1. CsNaCd2Sb2 (P-3m1), (11-20) slab, 9.7 Å film: r2SCAN-L (remark: doubtful: it includes the strain energy of another functional's geometry) specific surface energy 0.26 J m⁻²
2. Rb2CaZn2S4 (C2/m), (010) slab, 7.9 Å film: PBEsol specific surface energy 0.60 J m⁻²